DFT results

- Hf2NiRuSb2 (I-42d): r2SCAN calculated lowest direct energy gap with spin–orbit effects 0.87 eV
- RbHgAsCl6 (P312): r2SCAN+rVV10 calculated lowest direct energy gap with spin–orbit effects 3.31 eV
- Pb₃US₆ (P2₁/c): r2SCAN+rVV10 calculated lowest direct energy gap with spin–orbit effects 0.36 eV
- C₁₀H₁₀Fe₂O₆Se₂Sn (P1̄): r2SCAN+rVV10 calculated lowest direct energy gap with spin–orbit effects 2.47 eV
- ZrSnSeS₃ (Pmn2₁): r2SCAN+rVV10 calculated lowest direct energy gap with spin–orbit effects 0.83 eV
- CsIrO₄ (C2/c): r2SCAN calculated lowest direct energy gap with spin–orbit effects 0.82 eV
- vacancy-ordered double perovskite Rb2PtBr6 (Fm-3m): r2SCAN+rVV10 calculated lowest direct energy gap with spin–orbit effects 1.35 eV
- CsBiGeCl₆ (P312): r2SCAN+rVV10 calculated lowest direct energy gap with spin–orbit effects 2.66 eV
- BaSrCaWO6 (Cm): r2SCAN calculated lowest direct energy gap with spin–orbit effects 3.45 eV
- OsOF₄ (P2₁2₁2₁): r2SCAN+rVV10 calculated lowest direct energy gap with spin–orbit effects 0.97 eV
- Al₂TeO₆ (P321): r2SCAN calculated lowest direct energy gap with spin–orbit effects 3.94 eV
- KHg3F7 (C2/m): r2SCAN calculated lowest direct energy gap with spin–orbit effects 1.76 eV
- RbHg₂InS₄ (I222): r2SCAN+rVV10 calculated lowest direct energy gap with spin–orbit effects 2.17 eV
- Na7PaS6 (R3): r2SCAN calculated lowest direct energy gap with spin–orbit effects 2.09 eV
- AgHgPO4 (Fdd2): r2SCAN calculated lowest direct energy gap with spin–orbit effects 1.02 eV
- ZnTi₂Sn₂O₇ (C2/c): r2SCAN+rVV10 calculated lowest direct energy gap with spin–orbit effects 3.24 eV
- Mg₂UTeO₈ (Cmmm): r2SCAN calculated lowest direct energy gap with spin–orbit effects 1.66 eV
- Ag2PdSnF8 (P-1): r2SCAN calculated lowest direct energy gap with spin–orbit effects 1.31 eV
- Sr₈Bi₅I (I4̄): r2SCAN+rVV10 calculated lowest direct energy gap with spin–orbit effects 0.70 eV
- AgSb3S5 (C2/m): r2SCAN calculated lowest direct energy gap with spin–orbit effects 0.37 eV
- TlInSiS4 (Pnma): r2SCAN+rVV10 calculated lowest direct energy gap with spin–orbit effects 2.72 eV
- C18H48Si4Sn (R3): r2SCAN+rVV10 calculated lowest direct energy gap with spin–orbit effects 4.79 eV
- C₁₂H₁₈FeO₆Sn (P1̄): r2SCAN+rVV10 calculated lowest direct energy gap with spin–orbit effects 2.88 eV
- Na₃SbF₆ (P2₁/c): r2SCAN calculated lowest direct energy gap with spin–orbit effects 4.31 eV
- Ca₈Sb₅Br (I4̄): r2SCAN+rVV10 calculated lowest direct energy gap with spin–orbit effects 1.29 eV
- PbCuScSe₂S (Cmcm): r2SCAN calculated lowest direct energy gap with spin–orbit effects 1.42 eV
- Ra5SrS6 (C2/m): r2SCAN+rVV10 calculated lowest direct energy gap with spin–orbit effects 2.52 eV
- CsTlTiCl₆ (P312): r2SCAN+rVV10 calculated lowest direct energy gap with spin–orbit effects 2.15 eV
- NbVIr2Ge2 (Pm): r2SCAN calculated lowest direct energy gap with spin–orbit effects 0.70 eV
- K₂HgGeTe₄ (I4̄2m): r2SCAN+rVV10 calculated lowest direct energy gap with spin–orbit effects 0.58 eV
- AuIrSe4 (P2/m): r2SCAN calculated lowest direct energy gap with spin–orbit effects 0.84 eV
- NaLiCaI₄ (Imma): r2SCAN+rVV10 calculated lowest direct energy gap with spin–orbit effects 3.89 eV